1. ThY3Ge3 (space group R3c, No. 161), compare: mixture: DFT-LDA DFT-LDA bandgap E_g 0.00 eV
2. NbPS (space group Immm, No. 71), compare: mixture: DFT-LDA DFT-LDA bandgap E_g 0.00 eV [lab value: band gap = 0 eV (a metal, no gap)]